orthorhombic N2OSi2 (No. 36), C-for-N substitution adjacent to a P-for-Si substitution, charge -1, spin 1/2, about C1 symmetry, nucleus: Si with 1 O at 1.63 Å and 3 N at 1.71 to 1.74 Å, 3.0 Å from the atom with the most spin by PBEsol on HSE06 geometries (remark: this charge is never the stable one) -> N↑ − N↓ in the atom's Voronoi cell 0.014 electrons
fluorinated anatase TiO2(101) with 5.2 terminal and 5.2 bridging F per nm², after replacement of 1.7 O per nm² by 2 F each, reaction O(surface) + F2(g) → 2 F(surface) + 1/2 O2(g), 1.16 nm² cell by RPBE//r2SCAN+rVV10 (remark: not checked against measurements; a rebuilt layer, which a real surface needn't reach) -> average reaction energy from zero to this coverage -3.74 eV
In at the Σ13 (510)[001] symmetric tilt grain boundary in fcc Cu, most stable site, one solute atom per 0.98 nm² by r²SCAN -> shortest In–Cu interatomic distance involving the solute 2.68 Å, net atomic charge of the In solute (Bader) 0.50 e, Voronoi polyhedral volume of the In solute atom 15.7 Å³
cluster of 5 Zn atoms on Rh(111), lowest form found, unreacted with the surface by PBEsol (remark: the same calculation in r2SCAN+rVV10 missed its lab check; a larger cell may hold a lower, longer shape) -> energy gain per atom on clustering of isolated adatoms (positive if clustering is favourable) 0.15 eV, dissociation energy for loss of one atom as an isolated adatom 0.32 eV, E_f/atom, referenced to the bulk metal -0.57 eV, average binding energy per atom of the supported cluster, free-atom reference (positive = bound) 2.15 eV, E_frag (3 + 2 atoms, fragments adsorbed) 0.38 eV
amorphous mixed oxide of indium, gallium and zinc in the atomic proportions 1:3:6, Ga atom (neighbours O at 1.82, 1.83, 1.85 and 1.87 Å; nearest metal Zn at 3.05 Å), defect-free, quenched sample 6 by r2SCAN ΔSCF (remark: not checked against measurements; a learned potential made the glass) -> Ga 2p binding energy relative to the average for gallium in the defect-free film -0.28 eV
tetragonal CNTi2 (No. 141), Ni-for-C substitution, an ordered alloy by r²SCAN -> QTAIM atomic charge q(Ni) -1.13 e, local magnetic moment on Ni 0 μB, relaxation volume 7.3 Å³, nearest Ni–Ti separation 2.27 Å
Co interstitial in a-Si4O5N2, charge +2, mean over cells' lowest sites by r²SCAN (remark: this method missed its lab check; a learned potential made the glass) -> minimum interatomic distance to Co 1.86 Å
reaction Co(iPr-amd)2(g) + 2 SiH4(g) → CoSi2(s) + 4 CH3CCH(g) + 2 CH3CN(g) + 10 H2(g) + N2(g), iPr-amd: N,N'-diisopropylacetamidinate by ωB97M(2) with measured sublimation enthalpies and rev-vdW-DF2's formation energy of the solid (remark: the same calculation in ωB97M-V missed its lab check) -> ΔH_298K for the reaction 9.23 eV
melt-quenched amorphous InGaZnO4 (quench rate 3 K/ps), O atom (bonded to 2 In and 2 Ga; to 2 In and 1 Ga without the defect; 2.99 Å from the defect) at an O vacancy holding one H (charge -1; as H on metal; the missing O was bonded to 2 In and 2 Zn; nearest metals In at 1.7 Å, Zn at 1.9 Å, In at 2.1 Å, Zn at 2.4 Å and Ga at 3.4 Å) by LAK on r2SCAN geometries (remark: such values missed their lab check; a learned potential made the glass; it may ionize in a larger cell; metals trap two of the electrons, and in HSE06 such forms are almost never as stable as charge +1) -> ¹⁷O quadrupole coupling C_Q (eQV_zz/h) -3.45 MHz
α-quartz SiO2 (P3221), C on Si's site next to interstitial Li, charge 0, spin 1/2, about C1 symmetry, nucleus: C with 3 O at 1.32 to 1.40 Å, part of the defect and with the most spin by HSE06 -> ¹³C hyperfine A-tensor eigenvalue closest to zero 399 MHz, intermediate-magnitude principal value of the ¹³C hyperfine tensor 399 MHz, ¹³C hyperfine tensor eigenvalue with the largest absolute value 615 MHz, core-polarization contribution to the ¹³C isotropic hyperfine coupling constant -73.8 MHz
gas-phase protolysis MnCp2 + HI → MnCpI + CpH by ωB97X-D3(BJ) (remark: a ground state's spin is unsure) -> activation entropy at 298 K and 1 bar (from separated reactants, sextet path) -140.1 J/(mol K), zero-point contribution to the activation enthalpy (from separated reactants, sextet path) 1.4 kJ/mol
cubic Mo3Si (No. 223), Cr-for-Si substitution by RPBE on r2SCAN geometries (remark: not checked against measurements) -> defect formation energy of dissolved Cr, chemical potentials fixed by bulk Cr and bulk Si 1.87 eV
bare α-Al2O3(0001), surface Al atom (bonded to 3 O, and to Br of the adsorbate; 0.2 Å above the adsorbate-free surface's top heavy atom) beside intact adsorbed Br2, coverage 0.73 per nm² by r2SCAN on r2SCAN+rVV10 geometries -> Bader charge on Al in the ground state 2.45 e, q_Bader(Al) with the core hole (hole charge included) 2.83 e
HfSi2 (Cmcm), C49 structure, axes c < a < b, in shear on (010) along [100], other stresses relaxed by r²SCAN -> frequency of the softest non-translational phonon mode in a small supercell under 17.5% shear strain (negative values denote imaginary modes) 1.84 THz
C2H5 adsorbed on Ir(111) precovered with 1.9 hfac per nm², 1.61 nm² cell, hfac: hexafluoroacetylacetonate by rev-vdW-DF2 -> net QTAIM charge on the adsorbate 0.00 e, adsorption-induced work function shift Δφ -0.23 eV, harmonic ν_max of the adsorbate 2991 1/cm
hexagonal NTa (No. 189), K diffusion by exchange with a vacancy, on Ta's site, paired with a vacancy of Ta by PBEsol on r2SCAN geometries (remark: not checked against measurements; may not be converged with the cell's size) -> solute–vacancy binding enthalpy at 0 K (positive when the pair is bound) 1.09 eV